Calculated properties

compound; case; method; remark; molecular adsorption energy (negative if bound) [eV]
bare (100) face of TiN; "Mo(CO)6 adsorbed on a full inhibitor layer of methanesulfonic acid (bound by MeSO3H → CH3SO3* + ½ H2; 5.6 per nm²), 1.78 nm² of surface per supercell"; rev-vdW-DF2//r²SCAN+rVV10; not checked against measurements; -0.29
a-HfO₂ with an OH site density of 6.7 sites/nm²; "tetrakis(dimethylamido)hafnium adsorbed on a full inhibitor layer of octylphosphonic acid (bound by OctPO3H2 + OH* → PC8H17O3* + H* + H2O; 5.0 per nm²), 1.19 nm² of surface per supercell"; r²SCAN+rVV10; "not checked against measurements; one patch of a glass that a learned potential made; the reference layer relaxed to a lower form"; -0.60